Calculated properties

the reaction Rh(CH2CHCHCH2)(Cp)* → Rh(CH2CHCHCH)(Cp)* + H* on Rh(111) precovered with 10.2 O per nm², 1.57 nm² cell; rev-vdW-DF2; C-H bond length in the transition state (breaking bond) 1.68 Å; rigid-slab imaginary frequency at the first-order saddle point, given as a positive number 757 cm⁻¹; net atomic Bader charges summed over the adsorbate in the transition state 0.46 e; zero-point vibrational energy correction to the forward reaction barrier -0.18 eV
surface dissociation step CH2* + * → CH* + H* on Si/Ti-terminated Ti5Si3(0001); rev-vdW-DF2 (remark: the program warned about an electronic state); C-H bond length in the transition state (breaking bond) 1.58 Å; rigid-slab imaginary frequency at the first-order saddle point, given as a positive number 930 cm⁻¹; net atomic Bader charges summed over the adsorbate in the transition state -1.45 e; zero-point vibrational energy correction to the forward reaction barrier -0.09 eV